crystal & functional & remark & shortest adatom–H bond length at the global-minimum site [Å] & adatom height at the lowest-energy site, relative to the outermost atom of the clean surface [Å] & Bader partial charge at the energetically preferred site [e] & absolute Hirshfeld spin moment of the adatom at its most stable site [μ_B] \\
\hline
single Ru atom adsorbed on TiN(111) with a monolayer of NH in the positions the next N layer would occupy & r²SCAN+rVV10 & the adatom is metastable, as it's lower once it enters or rearranges the surface; it has partly or wholly broken a bond of the surface; an idealized termination & 1.63 & -0.05 & 0.62 & 0.76 \\